amorphous InGaZnO₄ with a low mass density of 4.75 g cm⁻³, In atom (bonded to 6 O at 2.15 to 2.32 Å), undefected host, quenched structure no. 7
functional: r2SCAN with semicore states
remark: such values missed their lab check, which had only other elements; a learned potential made the glass
¹¹⁵In quadrupolar coupling constant C_Q: -173 MHz